DFT results

formula; symmetry; case; method; remark; result
PbO2; Pnma; -; DFT (LDA); doubtful: the average over energy may be far from the value at the Fermi level itself, and can even change the other way; average DOS within approximately ±0.4 eV of the Fermi level 0.529 states/eV per atom
LaScZn2; P4/mmm; -; DFT-PBEsol; -; average DOS within approximately ±0.4 eV of the Fermi level 0.928 states/eV per atom
Sr2PdCu3Sn4; C222; -; EV93; -; average DOS within approximately ±0.4 eV of the Fermi level 0.448 states/eV per atom
Ca2YCu2; P4/mbm; -; DFT-PBEsol; -; average DOS within approximately ±0.4 eV of the Fermi level 0.764 states/eV per atom
Ba2AuIn4Ge3; C222; Bi substituting for Ge (4-fold site), 1 in 9; rev-vdW-DF2; -; average DOS within approximately ±0.4 eV of the Fermi level 0.402 states/eV per atom
YCuAl2; C2/m; lanthanum incorporated on the yttrium sublattice (La_Y) (20-fold site), 1 in every 9 substituted; rev-vdW-DF2; -; average DOS within approximately ±0.4 eV of the Fermi level 0.534 states/eV per atom
Mg2PdNi; P4/mmm; cobalt incorporated on the nickel sublattice (Co_Ni), 12.5% Co substitution; r2SCAN-L; -; average DOS within approximately ±0.4 eV of the Fermi level 0.431 states/eV per atom
Y5TeSe5; C2/m; -; OFR2; -; average DOS within approximately ±0.4 eV of the Fermi level 0.360 states/eV per atom
AuCu2Sn3; P-3m1; neutral tin-site vacancy (V_Sn) (site 1 of 3), supercell of 36 atoms; N12; -; average DOS within approximately ±0.4 eV of the Fermi level 0.366 states/eV per atom
Hf6CuZn5; Immm; -; mBEEF; -; average DOS within approximately ±0.4 eV of the Fermi level 0.664 states/eV per atom
CsCl-type OsSi; -; neutral silicon-site vacancy (V_Si), supercell of 32 atoms; vdW-DF3-opt2; -; average DOS within approximately ±0.4 eV of the Fermi level 0.374 states/eV per atom
Ag5In; R3m; Zn substituting for In, 1 in 4; DFT-r2SCAN; doubtful; average DOS within approximately ±0.4 eV of the Fermi level 0.264 states/eV per atom
Sn5Si2Ge7; R3m; neutral Sn vacancy (site 5 of 5), 42-atom cell; DFT-PBEsol; doubtful: a label or description may not fit the structure that was computed; average DOS within approximately ±0.4 eV of the Fermi level 0.207 states/eV per atom
CuNi5Te8; I-4m2; neutral nitrogen interstitial defect (N_i), supercell of 28 atoms; AM05; -; average DOS within approximately ±0.4 eV of the Fermi level 0.588 states/eV per atom
MoCr7; R-3m; -; r2SCAN+rVV10; -; average DOS within approximately ±0.4 eV of the Fermi level 0.709 states/eV per atom
CaY2ZrP4; P2/m; -; optB88-vdW; -; average DOS within approximately ±0.4 eV of the Fermi level 0.168 states/eV per atom
W2RuCuAl4; Pmm2; silicon incorporated on the aluminum sublattice (Si_Al) (next to 6 Al, 2 Cu and 4 W), 1 in every 16 substituted; DFT-PBEsol; -; average DOS within approximately ±0.4 eV of the Fermi level 0.501 states/eV per atom
Pt7Pd; Fm-3m; Al substituting for Pt (next to 12 Pt), 1 in 28; r2SCAN+SOC; -; average DOS within approximately ±0.4 eV of the Fermi level 1.247 states/eV per atom
Y2PdAs2; P63mc; -; DFT-PBEsol; -; average DOS within approximately ±0.4 eV of the Fermi level 0.231 states/eV per atom
ordered ZrI0.5Br2.5; Amm2; neutral iodine-on-bromine antisite defect (I_Br) (site 2 of 3), supercell of 32 atoms; rVV10; -; average DOS within approximately ±0.4 eV of the Fermi level 0.630 states/eV per atom
Mo3ReS4Se4; Imm2; -; v2-sregTM; -; average DOS within approximately ±0.4 eV of the Fermi level 0.240 states/eV per atom
paramontroseite VO2; -; -; r2SCAN+rVV10; -; "average DOS within approximately ±0.4 eV of the Fermi level 0.416 states/eV per atom; spin polarisation in the vicinity of the Fermi level 99.93 %; largest on-site spin moment 0.919 Bohr magnetons"
V2CrGaO6; R3; neutral vanadium-site vacancy (v_V) (site 2 of 2), supercell of 40 atoms; DFT-PBEsol; -; "average DOS within approximately ±0.4 eV of the Fermi level 0.416 states/eV per atom; spin polarisation in the vicinity of the Fermi level -94.40 %; net spin magnetic moment per cell 1 Bohr magnetons; largest on-site spin moment 2.247 Bohr magnetons"
MgMnPd6; I4mm; neutral Mn-on-Mg antisite, 32-atom cell; HSE12s; doubtful: the cells may be in different spin or electronic states, so their differences needn't come from the stated change; "average DOS within approximately ±0.4 eV of the Fermi level 0.390 states/eV per atom; spin polarisation in the vicinity of the Fermi level -42.88 %; net spin magnetic moment per cell 27.47 Bohr magnetons"
La3NiCu3; P-1; platinum incorporated on the copper sublattice (Pt_Cu) (next to 2 Cu), 1 in every 12 substituted; HSEsol; -; average DOS within approximately ±0.4 eV of the Fermi level 0.553 states/eV per atom
ordered Sn0.5Si1.5GeC; P3m1; -; rev-vdW-DF2; -; average DOS within approximately ±0.4 eV of the Fermi level 0.118 states/eV per atom
Nb2TiSiC4; P3m1; neutral C vacancy (next to 4 Nb), 32-atom cell; revTPSS; -; average DOS within approximately ±0.4 eV of the Fermi level 0.363 states/eV per atom
theta-Al2Cu; I4/mcm; Li substituting for Al, 3.12% Li; DFT-HSE06; -; average DOS within approximately ±0.4 eV of the Fermi level 0.281 states/eV per atom
NiAg3Cu2Al8; Pm; -; DFT-HSE06; -; "average DOS within approximately ±0.4 eV of the Fermi level 0.271 states/eV per atom; mixing energy relative to Ag2CuAl4 and Ni2CuAl4 in the R3m structure 13.89 meV atom⁻¹"
V4Al5; I4/mmm; -; DFT-HSE06; -; average DOS within approximately ±0.4 eV of the Fermi level 0.442 states/eV per atom
Ta6Ru7; R-3m; neutral ruthenium-site vacancy (V_Ru) (6-fold site), supercell of 52 atoms; DFT-PBEsol; -; average DOS within approximately ±0.4 eV of the Fermi level 1.111 states/eV per atom
ordered NbAs0.375P0.625; Pmm2; -; r2SCAN+D3(BJ)-ATM; -; average DOS within approximately ±0.4 eV of the Fermi level 0.248 states/eV per atom